Simulation summary

## Ag2 F6 Hf1 in P-3m1, trigonal
HSE06 hybrid DFT results
net spin moment: 0.00 μB per atom

## TiVS2 in P-3m1
DFT (PBE) results
net spin moment: 0.00 μB per atom

## As1 Rh1 Sc1 in F-43m, cubic
r2SCAN meta-GGA results
net spin moment: 0.00 μB per atom

## Ag1 Li3 S2 in I-42d, tetragonal
r2SCANh results
net spin moment: 0.00 μB per atom

## Br9 Cu1 Mo2 Rb2 in R3m, rhombohedral
r2SCAN meta-GGA results
net spin moment: 0.00 μB per atom

## Be1 Ga2 S4 in I-42m, tetragonal
r2SCAN meta-GGA results
net spin moment: 0.00 μB per atom

## Cd1 Cl1 F1 in P4/nmm, tetragonal
PBE0 results
net spin moment: 0.00 μB per atom

## B2 Ga1 Ti3 in Pmm2, orthorhombic
r2SCAN meta-GGA results
net spin moment: 0.00 μB per atom

## Ge1 Li1 Mn2 in Cmcm, orthorhombic
r2SCAN meta-GGA results
net spin moment: 0.00 μB per atom

## RbBiMgPdO6 in P312
r2SCAN meta-GGA results
net spin moment: 0.00 μB per atom

## Be1 Pt2 Sc1 in Pnma, orthorhombic
DFT (PBE) results
net spin moment: 0.00 μB per atom

## Zr6Fe14Co8Zn in F-43m
r2SCAN meta-GGA results
net spin moment: 1.51 μB per atom

## SrSiF<sub>6</sub> (strontium hexafluorosilicate) in R-3m, rhombohedral
r2SCAN0 results
net spin moment: 0.00 μB per atom

## Fe1 O6 Tl3 in Ia-3, cubic
r2SCAN meta-GGA results
net spin moment: 0.00 μB per atom

## FeIrGe in F-43m
DFT (PBE) results
net spin moment: 1.00 μB per atom

## VOCl in Pmmn
r2SCAN+U+rVV10 results
net spin moment: 0.00 μB per atom